First-principles data

- Zn3CdS4 (P-43m): WC (remark: doubtful: it includes the strain energy of another functional's geometry) ΔH_mix relative to ZnS (F-43m) and CdS (F-43m) 14.54 meV/atom